1. SnPtS₄ (space group P2/m): rVV10 electron effective mass m* 0.48 m_e
2. Hf₆MoAl (space group I4/mmm): GGA-PBEsol lowest optical-branch frequency at the BZ center (negative for an imaginary mode) 96.12 1/cm
3. VMoC (space group P3m1), (11-20) surface plane, 7.4 Å thick film: DFT-LDA (remark: doubtful: it includes the strain energy of another functional's geometry) surface energy 3.80 J/m2
4. RuIr₂Co₂ (space group R-3m), (0001) surface plane, 10.5 Å thick film: r²SCAN ⟨d_NN⟩ 2.572 angstrom, slab thickness between the outermost nuclei 8.333 angstrom, minimum interatomic distance 2.561 angstrom
5. Cu₂SiS₃ (space group Cm), Cl_S (next to 3 Cu and 1 Si), 1/18 substitution: HSE computed largest eigenvalue gap in the neighborhood of the Fermi level 1.022 eV, computed occupied-unoccupied gap 1.022 eV, M_tot per cell 1 μ_B, largest atomic spin magnetic moment 0.203 μ_B [experiment: undoped Cu2SiS3 (phase not stated): band gap 2.56 eV]
6. ordered Ta₀.₅Nb₀.₅Mo₅ (space group C2/m): r²SCAN mean nearest-neighbour (NN) distance of tantalum for a coordination number of 8 2.754 angstrom, mean nearest-neighbour (NN) distance of niobium for a coordination number of 8 2.750 angstrom
7. delafossite YCuO₂ (space group R-3m), Rh_Cu, dopant: Rh, 14.3%: vdW-DF-cx computed occupied-unoccupied gap 0.212 eV
8. Ti₃Sn (space group I4/mmm), (100) surface plane, 8.0 Å thick film: optPBE-vdW work function Φ 4.21 eV
9. Cu₃Al₄ (space group R3m), (11-20) surface plane, 4.1 Å thick film: HSE (remark: doubtful: the cells may differ in a second way, such as a distortion that only some of them made, so their differences needn't come from the stated change) DOS within ~0.2 eV of E_F 0.319 states/eV per atom
10. Ru₂IrCuAl₂ (space group P4/mmm), (101) surface plane, 8.4 Å thick film: WC (remark: doubtful: it includes the strain energy of another functional's geometry) surface energy 2.64 J/m2
11. ordered Zr₀.₂₅Ti₀.₇₅Fe (space group P4/mmm), V_Fe⁰, 32-atom host supercell: HSE DOS within ~0.4 eV of E_F 0.202 states/eV per atom
12. Ir₂Si (space group Pnma), (100) surface plane, 13.1 Å thick film: TM work function Φ 4.93 eV
13. Gd2Ge2O7 (space group C2/m), (110) surface, 5.5 Å film: HSEsol (remark: doubtful: it includes the strain energy of another functional's geometry) surface energy 1.09 J/m2
14. Co₃AgCu₂ (space group P3m1): GGA-PBEsol transverse elastic wave velocity in the polycrystal 2.792 km/s, Debye temperature from elastic constants 407.8 K
15. CuSn₂ (space group Fm-3m), (110) surface plane, 11.3 Å thick film: r2SCAN+SOC (remark: doubtful: it includes the strain energy of another functional's geometry) surface energy 0.53 J/m2
16. Nb2TiC3 (space group C2/m), (010) surface, 9.3 Å film: r²SCAN surface energy 3.44 J/m2
17. MgW4Ir5 (space group P4/mmm): rev-vdW-DF2 (remark: doubtful: it includes the strain energy of another functional's geometry) formation energy -0.31 eV atom⁻¹
18. Sn₂Si₅C (space group Cm): HSE (remark: doubtful: it includes the strain energy of another functional's geometry) formation energy 0.24 eV atom⁻¹
19. hexagonal pentatitanium trisilicide, Cr_Ti (15-fold site), 1/20 substitution: HSE (remark: doubtful) M_tot per cell 2.642 μ_B
20. BaAg₂VS₄ (space group I222), (010) surface plane, 3.5 Å thick film: EV93 conduction band minimum below the vacuum level 3.84 eV
21. MnFeCoNi (space group I-4m2), Fe_Ni⁰, 32-atom host supercell: GGA-PBEsol (remark: doubtful) DOS within ~0.4 eV of E_F 1.304 states/eV per atom, spin polarization near the Fermi level 26.55 %, M_tot per cell 29.43 μ_B, largest atomic spin magnetic moment 1.946 μ_B
22. Sc₁₈Ni₆PtAu₁₁ (space group P31m): HSE DOS within ~0.4 eV of E_F 0.529 states/eV per atom
23. alpha-germanium telluride (space group R3m), Co_Ge, 1/16 substitution: BEEF-vdW (remark: doubtful: the moment doesn't fit the electron count, so bands are partly filled on this k-mesh) M_tot per cell 2.499 μ_B, largest atomic spin magnetic moment 1.884 μ_B
24. NbW₃ (space group P4₂/mmc), W_Nb⁰, 32-atom host supercell: HSEsol DOS within ~0.4 eV of E_F 0.507 states/eV per atom